DFT results

Calculations on ordered GaSe0.625S0.375 (P3m1, #156) (+1% biaxial strain parallel to (0001)) with rev-vdW-DF2 yield an energy relative to the unstrained cell of 1.428 meV/atom and a mean in-plane stress, positive in tension of 1.103 GPa.
With LDA, we obtain for Sc2Se2Te (Immm, #71) (+0.5% biaxial strain parallel to (001)) an energy relative to the unstrained cell of 0.470 meV/atom and a mean in-plane stress, positive in tension of 0.653 GPa.
With EAM (force field), we obtain for the Ag-Al compound Ag2Al (Cmmm, #65) (ε_[010] = +1%, uniaxial) (remark: doubtful: it relaxed to a cell whose proportions differ from the given one's by over 8%) an energy relative to the unstrained cell of 0.275 meV/atom and a uniaxial stress, positive in tension of 0.522 GPa.
With PBEsol, we obtain for Hf6Zn4InPb (I4/mmm) (+3% biaxial strain in the (001) plane) (remark: doubtful) an energy relative to the unstrained cell of 12.39 meV/atom.
With GFN1-xTB (tight binding), we obtain for ordered In0.8Al0.2P0.8Sb0.2 (Imm2, #44) (+1.5% biaxial strain parallel to (001)) an energy relative to the unstrained cell of 2.311 meV/atom and a mean in-plane stress, positive in tension of 0.956 GPa.
With r2SCAN+D3(BJ), we obtain for gray As (R-3m) (+4.5% uniaxial strain along [11-20], other dimensions held) an energy relative to the unstrained cell of 18.23 meV/atom and a uniaxial stress, positive in tension of 5.797 GPa.
Calculations on the Co-Pd compound CoPd2 (Immm, #71) (+2.25% biaxial strain parallel to (001)) with PBEsol (remark: doubtful) yield an energy relative to the unstrained cell of 13.51 meV/atom.
With PBEsol, we obtain for WMg4Te3O16 (C2, #5) (-2% biaxial strain parallel to (001)) an energy relative to the unstrained cell of 7.985 meV/atom and a mean in-plane stress, positive in tension of -5.668 GPa.
With PET-OMat-S (machine-learned potential), we obtain for La2Pd3Au4 (Fmmm) (-3% biaxial strain in the (100) plane) an energy relative to the unstrained cell of 25.74 meV/atom and a mean in-plane stress, positive in tension of -7.093 GPa.
With SevenNet-l3i5 (machine-learned potential), we obtain for the Ta-W compound Ta6W (C2/m, #12) (+4.5% biaxial strain in (010), no Poisson relaxation) an energy relative to the unstrained cell of 88.48 meV/atom and a mean in-plane stress, positive in tension of 15.80 GPa.
Calculations on ordered Ga0.5Al0.5Te0.375Se0.125S0.5 (P3m1, #156) (ε_[11-20] = -3%, uniaxial) with SevenNet-0+D3(BJ) (machine-learned potential) yield an energy relative to the unstrained cell of 3.178 meV/atom and a uniaxial stress, positive in tension of -1.371 GPa.
Calculations on the tantalum oxide Ta2O5 (C2/m, #12) (ε_[100] = +1.2%, uniaxial) with PBEsol yield an energy relative to the unstrained cell of 0.099 meV/atom and a uniaxial stress, positive in tension of 0.411 GPa.